DFT results

Calculations on a neutral Nb vacancy (V_Nb) (next to 3 Al, 6 Co, 6 Mn and 1 Nb) in Nb3Mn5Co3Al (#156) (36-atom simulation cell, with respect to the elemental phases) with GGA-PBEsol (remark: doubtful: the cells may be in different spin or electronic states, so their differences needn't come from the stated change) yield a formation energy of 3.66 eV.
With r²SCAN, we obtain for a neutral Te interstitial in Pb3SnSeTe3 (Pmm2) (32-atom cell, from the pure elements) a formation energy of 1.45 eV.
Calculations on TaV2Ni6Zn3 (Cmmm) with AM05 yield a computed energy band gap of 0.00 eV.
With GGA-PBEsol, we obtain for neutral B in an interstitial position (B_i) in Pt5Sn (#12) (supercell of 36 atoms) a mean density of states in a window of roughly ±0.4 eV centred on EF of 0.706 states/eV per atom.
With GGA-PBEsol, we obtain for NbNiCuAl (#119) a bulk modulus K of 184 GPa.
With r²SCAN, we obtain for a (001)-oriented film of RbTiSe2 (with a thickness of about 8 Å, orientation given in the ordered crystal's own axes) a magnetic moment of 0.25 μB/atom.
Calculations on a P atom occupying an As lattice site (P_As) in a sheet of SnAsTe3 (1/7 substitution) with r²SCAN (remark: doubtful: the cells may differ in a second way, such as a distortion that only some of them made, so their differences needn't come from the stated change) yield a mean density of states in a window of roughly ±0.4 eV centred on EF of 0.379 states/eV per atom.
With r2SCAN+D3(BJ), we obtain for a W atom occupying a Ti lattice site (W_Ti) in baddeleyite TiO2 (1/8 substitution) a total magnetic moment per cell of 2 μB and a maximum spin magnetic moment on a single atom of 0.674 μB.
With HSE, we obtain for Y3Ru2Ge4 (#12) a mean density of states in a window of roughly ±0.2 eV centred on EF of 0.382 states/eV per atom.
Calculations on Ni3PtTiSi3 (Cmm2) with GGA-PBEsol (remark: doubtful: the cell and its end members may not have kept one structure) yield a mixing energy relative to Ni4TiSi3 and Pt4TiSi3 in the Cmm2 structure of 42.74 meV atom⁻¹.
Calculations on the (11-20) surface of AuCu5Sn6 (P-31m) (7.2 Å film) with HSE yield a computed energy band gap of 0.00 eV.
With rSCAN, we obtain for the (010) surface of Ag2TlAsS4 (I222) (10.1 Å film) (remark: doubtful: it includes the strain energy of another functional's geometry) a specific surface energy of 0.18 J m-2.